RPBE run on Ta3N5(001) surface in Cmcm, #63, 10.2 Å thick film (remark: doubtful: it includes the strain energy of another functional's geometry) finished: γ_surf = 1.46 J m-2
LDA run on Co3Al8(100) surface in C2/m, #12, 4.0 Å thick film finished: γ_surf = 1.72 J m-2
PET-OMat-S (machine-learned potential) run on TiPdAlAs(100) surface in Pmn21, #31, 3.6 Å thick film finished: γ_surf = 1.06 J m-2
PET-OMAD-S (machine-learned potential) run on CoNiSi2(001) surface in P21, #4, 8.8 Å thick film finished: γ_surf = 1.39 J m-2
PBEsol run on CaI2(001) surface in Pnnm, #58, 6.8 Å thick film finished: γ_surf = 0.31 J m-2
WC run on Ta(110) surface in Im-3m, #229, 18.6 Å thick film (remark: doubtful: it includes the strain energy of another functional's geometry) finished: γ_surf = 2.55 J m-2 [experiment: Ta (Im-3m): mean surface energy 2.5 J/m² (solid-vapor, at the melting point)]
PET-OMat-S+D3(BJ) (machine-learned potential) run on zinc-blende CuCl in F-43m, (110) surface, 11.2 Å film finished: γ_surf = 0.10 J m-2
PBEsol run on NaLaO2(001) surface in I41/amd, #141, 11.4 Å thick film finished: γ_surf = 0.50 J m-2
PBEsol run on WMoSi4(010) surface in P21/m, #11, 9.0 Å thick film finished: γ_surf = 2.47 J m-2
BLYP run on ScSnSe2I in I-4m2, (100) surface, 6.8 Å film (remark: doubtful: it includes the strain energy of another functional's geometry) finished: γ_surf = 0.16 J m-2
PBEsol run on Ta2NbC3(001) surface in Immm, #71, 4.7 Å thick film finished: γ_surf = 3.84 J m-2
PET-OMat-S (machine-learned potential) run on Ga2AlP3(11-20) surface in P3m1, #156, 3.8 Å thick film finished: γ_surf = 0.63 J m-2